MnFeAl (P6_3/mmc) by r2SCAN meta-GGA → shear modulus 90 GPa, Young's modulus 221 GPa
Ca5CePd6 (Amm2) by r2SCAN meta-GGA (remark: the magnetic order is undecided) → magnetic moment 0.09 μB/atom
Ba4ZrO6 (R-3c) by derived from HSE06, and from the study of self-trapping (r2SCAN, with the carrier's self-interaction removed) → calculated band gap less the depth of the self-trapped hole's level 3.21 eV
PdPtTe3 (R-3m), (0001)-oriented surface by r2SCAN+rVV10 → work function 4.70 eV
FeCo7 (Im-3m) by DFT (PBEsol) (remark: the magnetic order is undecided) → largest atomic moment 2.62 μB, magnetisation 2.00 T, size of the spin polarisation at Fermi level 79 %
Ca16Al24Cr3TaO64 (I-4) by r2SCAN meta-GGA → largest atomic moment 0.07 μB, magnetisation 0.01 T, size of the spin polarisation at Fermi level 64 %, lead of parallel spins over the best other order 24 meV per magnetic atom
Hg17Be15Te32 (I-4), spin polarization neglected by HSEsol → formation energy -0.36 eV/atom
La2Ni4ZnSb3 (P-4m2) by r2SCAN meta-GGA → calculated band gap 0.00 eV
Ba3LaIr2O9 (P63/mmc), neutral O vacancy, O-rich by r2SCAN meta-GGA → formation energy 3.11 eV
Y2HfN3 (P-3m1), neutral N vacancy by r2SCAN meta-GGA → change of the net moment by a vacancy 0.00 μB
MgB12C2 (Pm) by r2SCAN meta-GGA → volume 7.9 Å³/atom
BiCu3Se4 (I-42m), neutral selenium vacancy by r2SCAN meta-GGA → change of the net moment by a vacancy 0.00 μB